Calculated properties

Formula & Method & Hirshfeld atomic charge q(Nb) in the product [e] & Hirshfeld atomic charge q(Si) in the product [e] \\
\hline
the gas-phase insertion Nb(CH3)3Cl2 + SiCl2 → Nb(SiCl3)(CH3)3Cl & ωB97X-D3(BJ) & 0.69 & 0.19 \\